First-principles data

crystal	symmetry	system	theory	remark	result
Pb2Zn2STe3	Pm	-	GGA-PBEsol	-	density 6.852 g/cm³; mean distance to the nearest neighbour 2.637 Å; lattice constant a 7.295 Å; lattice constant b 4.222 Å; lattice constant c 7.554 Å; β of the conventional cell 90.45 °
Cd4Te3Se	P-43m	-	LDA	-	hole mass (harmonic mean over directions) 0.107 m_e
Ir2NiPtSi4	No. 6	-	PET-OMat-S (machine-learned potential)	-	volume 14.3 Å³/atom
FeHfO6Sr2	No. 225	(001)-plane biaxial strain: +1.6%	r²SCAN	-	volume 12.5 Å³/atom
AlNaTe2	No. 156	-	LDA	doubtful: it includes the strain energy of another functional's geometry	formation energy -0.44 eV/atom
CoNi3Si4	No. 146	-	LDA	-	volume 10.6 Å³/atom
Nb2TiVS8	Cm	-	AM05	doubtful: it includes the strain energy of another functional's geometry	formation energy -0.79 eV/atom
BiO2ScTe	No. 107	-	MACE-MPA-0 (machine-learned potential)	-	shear modulus (Hill average) 26.67 GPa; Young's modulus (Hill average) 71.91 GPa; elastic constant C11 132.4 GPa; elastic constant C12 65.56 GPa; elastic constant C13 47.33 GPa; elastic constant C33 127.2 GPa